F at the (10-11)[1-210] symmetric tilt grain boundary in hcp Ru, one solute atom per 0.66 nm² by r2SCAN meta-GGA (remark: not checked against measurements) → solute energy at the most stable free-surface site on either side of the fracture, relative to substitutional solution in bulk Ru (negative = segregates) -5.21 eV